Formula, Space group, Case, Functional, Remark, Result
intermetallic NaSn5, "P-421m, No. 113", "Sb_Sn (9-fold site), sublattice concentration 1/20", DFT-PBEsol, -, N(E) within ~0.4 eV of EF 0.260 states/eV per atom
HfC, I4/mmm, "O substituting for C, under +0.5% of biaxial strain in the (001) plane, 1 in 16", DFT-PBEsol, doubtful, energy of substitution -4.42 eV